{"formula": "alpha-Al2O3", "sg": "R-3c", "case": "Ga replacing Al, charge state 0, defect concentration 1×10²⁰ cm⁻³, orientational average", "xc": "HSE06 (partly with r2SCAN force constants) + T-matrix and Boltzmann transport", "remark": "the same calculation in r2SCAN missed its lab check", "phonon thermal conductivity at room temperature with mean free paths limited to 20 nm by boundary scattering [W/mK]": 11.7, "phonon thermal conductivity at room temperature with mean free paths limited to 100 nm by boundary scattering [W/mK]": 18.6, "phonon thermal conductivity at room temperature with mean free paths limited to 1000 nm by boundary scattering [W/mK]": 27.0}
{"formula": "diamond cubic Si", "case": "substitutional Nb, Nb relaxes away from the ideal site, net defect charge +1, phonon scattering by carriers not included", "xc": "HSE06 (partly with r2SCAN force constants) + T-matrix and Boltzmann transport", "remark": "the same calculation in r2SCAN missed its lab check on dopants that give free carriers; rough, as it's largely extrapolated to long waves; from a small supercell, whose images affect the defect strongly", "lattice thermal conductivity at room temperature for a defect concentration of 1 × 10²¹ cm⁻³ [W/mK]": 24.0}
{"formula": "3C-SiC", "sg": "F-43m", "case": "Be replacing Si, q = -2, without phonon-carrier scattering", "xc": "HSE06 (partly with r2SCAN force constants) + T-matrix and Boltzmann transport", "remark": "the same calculation in r2SCAN missed its lab check on dopants that give free carriers; the defect's scattering is probably a little low; the change in the bonds probably reaches beyond the atoms calculated", "κL at room temperature with 1 × 10¹⁷ defects/cm³ [W/mK]": 541, "300 K lattice thermal conductivity at a defect density of 1E18 cm-3 [W/mK]": 539, "lattice thermal conductivity κl (300 K, 1e19 defects/cm³) [W/mK]": 520, "lattice thermal conductivity at room temperature for a defect concentration of 1 × 10²⁰ cm⁻³ [W/mK]": 412, "lattice thermal conductivity at room temperature for a defect concentration of 1 × 10²¹ cm⁻³ [W/mK]": 218}
{"formula": "ZnInGaO4", "sg": "R3m", "case": "As on In's site, ordered model, charge +2, no free-carrier scattering, 1e20 defects/cm³, averaged over directions", "xc": "r2SCAN + T-matrix and Boltzmann transport", "remark": "this method missed its lab check on dopants that give free carriers; the defect's scattering is probably a little low; the real, disordered material conducts heat much less well", "phonon thermal conductivity at room temperature with mean free paths limited to 20 nm by boundary scattering [W/mK]": 5.05, "phonon thermal conductivity at room temperature with mean free paths limited to 100 nm by boundary scattering [W/mK]": 8.71, "phonon thermal conductivity at room temperature with mean free paths limited to 1000 nm by boundary scattering [W/mK]": 14.8}
{"formula": "wurtzite AlN", "sg": "P63mc", "case": "As replacing N, defect charge +1, spin moment 1 μB, n_def = 1×10²⁰ cm⁻³, scattering by free carriers excluded, direction-averaged", "xc": "r2SCAN + T-matrix and Boltzmann transport", "remark": "this method missed its lab check on dopants that give free carriers; the defect's scattering is probably a little low; leaves out scattering by the defect's spin or reorientation", "κL (300 K, defect IFC perturbation only) [W/mK]": 120}
{"formula": "zinc-blende GaAs", "sg": "F-43m", "case": "B replacing As, N_defect = 1e20 cm^-3, charge state -2, free-carrier scattering omitted", "xc": "r2SCAN + T-matrix and Boltzmann transport", "remark": "this method missed its lab check on dopants that give free carriers; the defect's scattering is probably a little low", "phonon thermal conductivity at room temperature with mean free paths limited to 20 nm by boundary scattering [W/mK]": 5.75, "phonon thermal conductivity at room temperature with mean free paths limited to 100 nm by boundary scattering [W/mK]": 12.0, "phonon thermal conductivity at room temperature with mean free paths limited to 1000 nm by boundary scattering [W/mK]": 22.2}
{"formula": "beta-Si3N4", "sg": "P63/m", "case": "La on Si's site, charge -1, La relaxed off the site, like an interstitial beside a vacancy, no free-carrier scattering, averaged over directions", "xc": "r2SCAN + T-matrix and Boltzmann transport", "remark": "this method missed its lab check on dopants that give free carriers; the defect's scattering is probably a little low; this method makes the pure crystal's conductivity far too high", "κL at room temperature with 1 × 10¹⁷ defects/cm³ [W/mK]": 204, "300 K lattice thermal conductivity at a defect density of 1E18 cm-3 [W/mK]": 194, "lattice thermal conductivity κl (300 K, 1e19 defects/cm³) [W/mK]": 143, "lattice thermal conductivity at room temperature for a defect concentration of 1 × 10²⁰ cm⁻³ [W/mK]": 55.2}
{"formula": "cubic diamond (C)", "case": "substitutional Bi, N_defect = 1e20 cm^-3, charge state +1, free-carrier scattering omitted", "xc": "r2SCAN + T-matrix and Boltzmann transport", "remark": "this method missed its lab check on dopants that give free carriers", "lattice thermal conductivity κL at room temperature in the mass-only approximation for defect scattering [W/mK]": 488, "κL (300 K, defect IFC perturbation only) [W/mK]": 839}
{"formula": "bixbyite In2O3", "case": "Li replacing In, C2 site of the In sublattice, net charge -2, 1x10^20 defects per cm^3, ignoring scattering by free electrons and holes", "xc": "PBEsol (partly with r2SCAN force constants) + T-matrix and Boltzmann transport", "remark": "the same calculation in r2SCAN missed its lab check on dopants that give free carriers; the defect's scattering is probably a little low; the change in the bonds probably reaches beyond the atoms calculated; rough, as an atom is too loosely held to be harmonic", "phonon thermal conductivity at room temperature with mean free paths limited to 20 nm by boundary scattering [W/mK]": 3.19, "phonon thermal conductivity at room temperature with mean free paths limited to 100 nm by boundary scattering [W/mK]": 5.12, "phonon thermal conductivity at room temperature with mean free paths limited to 1000 nm by boundary scattering [W/mK]": 8.45}
{"formula": "c-BN", "case": "C replacing B, charge state -1, off-center C, free-carrier scattering neglected, defect concentration 1×10²⁰ cm⁻³", "xc": "HSE06 (partly with r2SCAN force constants) + T-matrix and Boltzmann transport", "remark": "the same calculation in r2SCAN missed its lab check on dopants that give free carriers; the defect's scattering is probably a little low", "κL (300 K, defect IFC perturbation only) [W/mK]": 504}
{"formula": "zinc-blende InP", "sg": "F-43m", "case": "Sc replacing In, neutral, defect concentration 1 × 10²⁰ cm⁻³", "xc": "HSE06 (partly with r2SCAN force constants) + T-matrix and Boltzmann transport", "remark": "the same calculation in r2SCAN missed its lab check", "phonon thermal conductivity at room temperature with mean free paths limited to 20 nm by boundary scattering [W/mK]": 4.05, "phonon thermal conductivity at room temperature with mean free paths limited to 100 nm by boundary scattering [W/mK]": 9.12, "phonon thermal conductivity at room temperature with mean free paths limited to 1000 nm by boundary scattering [W/mK]": 18.2}
{"formula": "wurtzite GaN", "sg": "P63mc", "case": "Ir on Ga's site, charge +2, no free-carrier scattering, 1e20 defects/cm³, averaged over directions", "xc": "r2SCAN + T-matrix and Boltzmann transport", "remark": "this method missed its lab check on dopants that give free carriers; the defect's scattering is probably a little low", "phonon thermal conductivity at room temperature with mean free paths limited to 20 nm by boundary scattering [W/mK]": 15.2, "phonon thermal conductivity at room temperature with mean free paths limited to 100 nm by boundary scattering [W/mK]": 29.8, "phonon thermal conductivity at room temperature with mean free paths limited to 1000 nm by boundary scattering [W/mK]": 48.3}
{"formula": "β-Ga2O3", "sg": "C2/m", "case": "Se replacing O, O_3c site (2 oct. Ga nearest neighbors), charge-neutral, defect conc. 1E20/cm³, directional avg.", "xc": "PBEsol (partly with r2SCAN force constants) + T-matrix and Boltzmann transport", "remark": "the same calculation in r2SCAN missed its lab check", "phonon thermal conductivity at room temperature with mean free paths limited to 20 nm by boundary scattering [W/mK]": 5.11, "phonon thermal conductivity at room temperature with mean free paths limited to 100 nm by boundary scattering [W/mK]": 8.09, "phonon thermal conductivity at room temperature with mean free paths limited to 1000 nm by boundary scattering [W/mK]": 12.2}